Simulation summary

Q: What does r²SCAN+rVV10 give for the reaction O-Zr(NEtMe)3* + H → O-Zr(NEtMe)2(NMeCHMe)* + H2 (hydrogen abstraction by a radical; following O-H* + Zr(NEtMe)4 → O-Zr(NEtMe)3* + HNEtMe; the grafted Zr is bonded to one O and one OH of the surface) on low-cristobalite SiO2(101) carrying 4.9 single (Q³) SiOH groups per 100 Å² (cell area 1.63 nm²) (remark: the saddle may be that of another motion; charges from the smooth valence density)?
A: The transition-state Bader charge of the reacting carbon atom is 0.41 e.

Q: What does DFT (r2SCAN) give for an ordered substitutional alloy with P occupying 1/16 of the Ru sites in Ru in P63/mmc, no. 194 (neutral Ru15P cell of symmetry Pm, in tension along [0001], other stresses relaxed) (remark: not checked against measurements; run without spin, though a magnetic state lies lower at the highest stress; the cell distorts with no load, and only one orientation of that was followed; earlier instabilities weren't tested; the pure host has one before its peak)?
A: The theoretical tensile strength, taken at the first true-stress peak is 30.9 GPa, the engineering strain at the peak of the tensile stress–strain curve is 10 % and the relative change in ideal tensile strength (ITS) compared with the undoped material is -32.0 %.

Task: estimate the DFT (r2SCAN) result for interstitial P in Ni3Si in Pm-3m (most stable site, P next to 6 Ni and 2 Si).
Answer: P Bader charge -0.63 e and phosphorus atomic volume V from Bader partitioning 12.0 Å^3

Task: estimate the binary-encounter-Bethe (BEB) theory on G0W0 levels//ωB97X-D3(BJ) result for gaseous RhF2(OH) (name: difluoro(hydroxo)rhodium) (remark: not checked against measurements).
Answer: electron-impact TICS at 100 eV 9.69 Å², electron-impact TICS at 200 eV 8.61 Å², electron-impact TICS at 500 eV 5.56 Å² and electron-impact TICS at 1000 eV 3.51 Å²

Q: What does r²SCAN on HSE06 geometries give for a defect pair of an yttrium-on-zirconium substitution and a scandium-on-hafnium substitution in ordered Hf0.5Zr0.5O2 in Pc, no. 7 (polar orthorhombic phase, Hf and Zr in alternate (001) planes, charge -1, spin 1/2, about C1 symmetry, nucleus: O with 2 Hf at 2.04 to 2.24 Å and 1 Zr at 2.18 Å, 2.45 Å from the atom with the most spin) (remark: this charge is never the stable one)?
A: The nuclear quadrupole coupling constant of ¹⁷O is -2.77 MHz and the ∫(ρ↑ − ρ↓) dV over the atom's Voronoi cell is 0.183 electrons.

Q: What does PBEsol on HSE06 geometries give for a defect pair of hydrogen in an interstitial position and a fluorine-on-oxygen substitution in cubic MgO in Fm-3m, no. 225 (defect charge +1, electron spin 1/2, point symmetry close to C_3v) (remark: this charge is never the stable one)?
A: The total spin-up minus spin-down population of the F atoms is 0.05 electrons, the total spin-up minus spin-down population of the H atoms is 0.46 electrons, the total spin-up minus spin-down population of the Mg atoms is 0.05 electrons and the total spin-up minus spin-down population of the O atoms is 0.43 electrons.

Task: estimate the r²SCAN+rVV10 result for the etch step *InF3 + *O + HF(g) + HF(g) → *InF3-F + *O-H + HF(g) (HF splitting its H-F bond over InF3 and O, with a second HF as the proton's relay) on bixbyite In2O3(111) fluorinated to 10.1 F nm⁻² (at a site with one In that starts bonded to O at 2.09, O at 2.17, O at 2.29, F at 2.11, F at 2.16 and F at 2.24 Å, 1.78 nm² cell) (remark: the surface has many forms, and lower ones may exist).
Answer: ZPE contribution to E_coads of both molecules before reaction 0.12 eV

Task: estimate the optB88-vdW//rev-vdW-DF2 result for CC(O)O adsorbed on Rh(100) (remark: the same calculation in rev-vdW-DF2 missed its lab check).
Answer: formation energy relative to CH4(g), H2O(g) and H2(g) 3.06 eV

Q: What does ωB97X-D3(BJ) give for Mo(CH2CHCH2)4 + Si2H6 → MoH(CH2CHCH2)3 + CH2CHCH2SiH2SiH3 (gas-phase ligand exchange)?
A: The Mo–C interatomic distance for the bond that reacts in the first reactant is 2.29 angstrom, the Mayer bond order (MBO) of the reactive Mo–C bond in the first reactant is 1.93, the Hirshfeld stockholder charge of the first reactant's molybdenum atom is 0.48 e, the Si–H bond length (reacting bond, second reactant) is 1.49 angstrom, the Mayer bond order of the reacting Si-H bond in the second reactant is 0.95 and the q(Si) (Hirshfeld, reacting atom of reactant 2) is 0.2 e.

Q: What does RPBE//rev-vdW-DF2 give for the reaction HfCpN* → Hf(Cp)* + N* on Hf/N-terminated HfN(100)?
A: The barrier height from the adsorbed reactant to the transition state is 2.49 eV.

Q: What does ωB97M-V//ωB97X-D3(BJ) give for dissociative electron capture by gaseous Mn(SiH3)(CO)4 to form the Mn(SiH3)(CO)3⁻ anion and neutral CO (remark: not checked against measurements; the double hybrid and the other functionals disagree; a ground state's spin is unsure; spin-contaminated)?
A: The reaction threshold energy from thermochemistry at 0 K is -0.44 eV.

Task: estimate the LAK with a full core hole on r²SCAN geometries result for an O atom (neighbours In at 2.10 Å (which has 6 O), In at 2.15 Å (5 O), In at 2.29 Å (5 O), In at 2.42 Å (6 O)) in a-InZnO (In:Zn = 5:1) (sample 5, generated by quenching, no defect introduced, smeared by 1 eV, energy axis anchored to the peak position measured for ZnO) (remark: such values missed their lab check; a learned potential made the glass).
Answer: O K-edge onset energy (σ = 0.25 Mb) 531.32 eV, O K-edge XAS intensity-weighted average energy (IWAE, 528–548 eV) 538.08 eV, O K-edge XANES peak energy (peak 1 of 3) 533.2 eV, O K-edge absorption peak energy (2nd of 3 peaks) 539.7 eV and energy position of peak 3 of 3 in the O K-edge absorption spectrum 546.5 eV

Task: estimate the HSE06 ΔSCF on r²SCAN+rVV10 geometries result for a surface Zr atom (bonded to 6 O, and to I of the adsorbate; 1.5 Å below the adsorbate-free surface's top heavy atom; one of 2 alike) beside intact adsorbed HfI4 on hydroxylated monoclinic ZrO2 (-111) facet with 4.5 μ-OH groups per nm² (adsorption density 0.75 nm⁻²) (remark: its lab check passed, but had no case like this; its calibration, in a metal, may not carry over; a bond of the surface opens; less sure for a transition metal in a compound).
Answer: binding energy E_b of the zirconium 3d5/2 level with respect to the vacuum level of the surface without adsorbates (calibrated to one measured line) 186.21 eV

Task: estimate the hybrid DFT (HSE06) result for a technetium-on-germanium substitution in rutile GeO2 (charge +2, spin 1/2, about D2h symmetry, nucleus: Ge with 6 O at 1.85 to 1.99 Å, 3.5 Å from the atom with the most spin, mean of 4 alike).
Answer: ∫(ρ↑ − ρ↓) dV over the atom's Voronoi cell 0.004 electrons, net s-electron spin within the atom's projector augmented-wave sphere 0.001 electrons, integrated p spin density inside the atomic PAW sphere 0.002 electrons and d-projected spin magnetization within the atom's PAW sphere 0.001 electrons

Task: estimate the r²SCAN molecular dynamics result for the recoil ejection of GeF2 from the surface of clean Ge(100)-p(2×2) buckled-dimer surface after addition of 6.3 HF per nm² (3.928 eV of recoil energy imparted along the outward normal to the entire GeF2 moiety, attached via 2 Ge–Ge bonds with its Ge lying 3.38 Å beneath the topmost atom, 1.28 nm² simulation cell, 0 K, single run).
Answer: highest force resisting detachment of GeF2 from the surface 2.63 eV/Å, vertical displacement of GeF2 at maximum force 0.890 angstrom, angle of departure from the surface normal as the recoiling GeF2 comes clear 19 °, tangential translational energy of the GeF2 fragment as it breaks free of the surface 0.02 eV, kinetic part of the GeF2 rovibrational energy at escape 0.21 eV and substrate kinetic energy as GeF2 escapes from the surface 0.75 eV

Q: What does DFT (PBEsol) give for the band of the Si-H stretch of SiH3 bonded to Si (2 modes per cell) at the reacting site after the step Si2H6(g) → Si2H5* + H* (at two bonded surface atoms (bare Si and bare Ge)) on Si(110) with adsorbed H covering the rest of the surface (1.3 nm² surface cell) (remark: not checked against measurements; the product may have lower forms; rough, from few k-points)?
A: The total in-plane IR intensity per cell (both components added) is 120 km/mol.

Task: estimate the PBEsol on HSE06 geometries result for a defect pair of hydrogen in an interstitial position and an indium-on-hafnium substitution in monoclinic HfO2 in P21/c, no. 14 (charge -1, spin 1/2, about C1 symmetry, nucleus: Hf with 7 O at 2.10 to 2.24 Å and 1 H at 2.38 Å, with the most spin) (remark: hardly checked against measurements for such a metal; this charge is never the stable one; the orbital term is left out, and may be large; the isotropic part lacks core polarization).
Answer: Hf-177 isotropic HFCC 4.28 MHz and axial part (A∥ − A_iso)/2 of the ¹⁷⁷Hf hyperfine tensor 6.48 MHz

Q: What does PBEsol on r²SCAN geometries give for vacancy-mediated chromium diffusion in cubic NiSi2 in Fm-3m, no. 225 (substitutional on the Ni site, paired with V_Ni) (remark: not checked against measurements; activation energies built on it missed their lab check)?
A: The E_m (3D) is 3.78 eV and the highest saddle-point energy for solute jumps, relative to the most stable solute–vacancy pair is 3.78 eV.

Task: estimate the HSE06 on r²SCAN geometries result for an O atom (bonded to 3 Ga; 3.24 Å from the defect) at an O vacancy (charge +2; the missing O was bonded to 3 Ga; nearest metals Ga at 2.4 Å, Ga at 2.5 Å, Ga at 2.7 Å, Ga at 3.1 Å and Ga at 3.7 Å) in am-Ga2O3 (remark: such values missed their lab check; a learned potential made the glass; includes a lasting rearrangement of the glass).
Answer: C_Q (e²qQ/h) of ¹⁷O 6.14 MHz

Q: What does RPBE on r²SCAN+rVV10 geometries give for the Ni/o-Hf0.5Zr0.5O2/Ni stack in short circuit ((001)-oriented Pca2_1 film, (110)-oriented metal) (ferroelectric: ordered alloy, 8 cation layers, single domain, electrodes: FCC Ni strained to the ferroelectric, interfaces: abrupt, polarization reference: cubic fluorite) (remark: not checked against measurements)?
A: The electric field across the film thickness (negative when opposing the polarisation) is 5.2 MV/cm.

Q: What does PBE0-D3(BJ)/SMD//B3LYP-D4 give for the breaking of the Si-N bond by H2PO4⁻(aq) in SiN_x modeled as the cluster Si(NHSiH3)2(NH2)-NH2 (microsolvated by 3 extra waters, 1 mol/L etchant, associative route) (remark: this method missed its lab check; the change with temperature is unreliable; ωB97M-V's Si-N barriers are far below those from measured etch rates)?
A: The base-10 logarithm of the per-bond Eyring rate in s⁻¹ at 80 °C and an etchant concentration of 1 mol L⁻¹ is 6.7 and the base-10 logarithm of the per-bond Eyring rate in s⁻¹ at 160 °C and an etchant concentration of 1 mol L⁻¹ is 6.0.

Q: What does r²SCAN+rVV10//rev-vdW-DF2 give for the reaction Co(acac)2(g) + 2 SiH3CH3(g) → CoSi2(s) + 2 CH3CCH(g) + C2H4(g) + 2 HCHO(g) + 2 CO(g) + 5 H2(g) (acac: acetylacetonate) (remark: this method missed its lab check, putting depositions too far uphill)?
A: The electronic energy of reaction is 10.08 eV, the free energy of reaction, ΔG_r, at 200 °C and a partial pressure of 1 bar for each gas is 2.96 eV, the free energy of reaction, ΔG_r, at 300 °C and a partial pressure of 1 bar for each gas is 1.70 eV and the free energy of reaction, ΔG_r, at 400 °C and a partial pressure of 1 bar for each gas is 0.43 eV.

Q: What does DFT (PBEsol) give for Pca21 ZrO2 with Se replacing 3.12% of the anions (Zr32O62Se2 simulation cell under stress-free conditions, homogeneous 180° switching through the Pbcm structure with oxygen crossing the metal-atom planes) (remark: the same calculation in r2SCAN+rVV10 missed its lab check; real films switch at far lower fields)?
A: The forward-switching intrinsic E_c, from the steepest gradient of the energy–polarization path is 10.4 MV/cm and the theoretical intrinsic coercivity from the steepest slope of the polarization-reversal path, backward is 10.4 MV/cm.

Q: What does DFT (r2SCAN) give for O diffusion along the Σ27 (115)[1-10] symmetric tilt grain boundary in fcc Cu (remark: this method missed its lab check)?
A: The segregation energy relative to the most stable site in bulk Cu (negative = favourable) is -0.79 eV.

Q: What does DFT (r2SCAN) give for a hydroxyl's H at interstitial H (charge +1) in a-InGaO (In:Ga = 1:5) (remark: such values missed their lab check, which had only other elements; a learned potential made the glass; some sites include a lasting rearrangement of the glass)?
A: The absolute ²H quadrupole coupling constant C_Q, averaged over 32 sites is 0.225 MHz, the min abs(C_Q) for ²H over 32 sites is 0.117 MHz, the maximum magnitude of the ²H quadrupolar coupling constant C_Q over 32 sites is 0.291 MHz, the 1σ dispersion in the magnitude of C_Q (e²qQ/h) for ²H over 32 sites is 0.048 MHz, the size of the quadrupole coupling C_Q of ²H, mean over the 14 sites where its O is bonded to 2 Ga is 0.229 MHz and the absolute ²H quadrupole coupling constant C_Q, averaged over the 5 sites where the attached O is coordinated by 2 In and 1 Ga is 0.254 MHz.

Task: estimate the rev-vdW-DF2 result for the reaction Sc(MeCp)* + H* → Sc* + MeCpH* on Sc/Si-terminated ScSi(010) (axes c < a < b) (MeCpH: 1-methylcyclopentadiene) (remark: this method puts whole depositions too far uphill).
Answer: energy of reaction with all species adsorbed separately 1.76 eV

Q: What does DFT (r2SCAN) give for a defect pair of an indium vacancy and a tellurium-on-arsenic substitution in CuAu-I ordered In0.5Ga0.5As in P-4m2, no. 115 (ordered alloy, ground-state structure in each charge state) (remark: the spin is unsure; not checked against measurements)?
A: The acceptor ionization energy (0/-1) is 0.08 eV, the ∂(ε(0/-1) − E_VBM)/∂P is -19 meV/GPa and the pressure derivative of the (0/-1) level depth below the conduction-band minimum is 115 meV/GPa.

Task: estimate the DFT (r2SCAN) result for Au on Ti's site in tetragonal SrTiO3 in I4/mcm (net spin 0 μB at charge -1 and 1 μB at charge -2) (remark: one charge is never the lowest (negative U); depends on the cell's size; may include a distortion of the host itself; such energies were too low in their lab check).
Answer: E_abs for electron photoemission to the conduction band from q = -2 (vertical) 1.39 eV and photon energy of vertical emission on hole capture at charge -2, if radiative 0.91 eV

Q: What does DFT (r2SCAN) give for vacancy-mediated zinc diffusion in hexagonal TiB2 in P6/mmm, no. 191 (substitutional on the Ti site, paired with V_Ti)?
A: The Bader charge on Zn at the saddle point is 0.65 e, the Zn magnetic moment at the saddle point is 0 Bohr magnetons, the transition-state relaxation volume is 5.5 Å^3, the nearest zinc-boron distance at the transition state is 2.19 angstrom and the nearest zinc-titanium distance at the transition state is 2.56 angstrom.

Task: estimate the HISS result for V_S near the a-HfO2/1L-MoS2 interface (1.5 Å into the monolayer MoS2 from interface 1, total charge +2, reaction: H in the S vacancy + H on a nearby anion → the vacancy + H2) (remark: one path at one site in one model; the H2 is bound to the site; not checked against measurements).
Answer: forward activation energy 0.39 eV, back-reaction barrier, E_b,rev 0.15 eV and reaction energy ΔE_r (E_FS − E_IS) 0.25 eV

Task: estimate the HSE06//r²SCAN+rVV10 result for an isolated Mn adatom on single-layer hexagonal BN (remark: the same calculation in r2SCAN+rVV10 missed its lab check on barriers).
Answer: adatom migration barrier for hopping in the most favorable direction 0.013 eV

Task: estimate the r²SCAN with HSE06 band edges result for a tantalum-on-silicon substitution in tetragonal HfSiO4 in I41/amd, no. 141 (remark: a further charge may be stable; the carriers may be the host's own; a charge may not be stable; this method missed its lab check).
Answer: lowest stable charge state -5 e